Calculated properties

formula, symmetry, theory, calculated least direct gap [eV]
RbBaHgAs, F-43m, r2SCAN+rVV10, 1.26
CrBO3, R-3c, hybrid DFT (HSE06), 4.61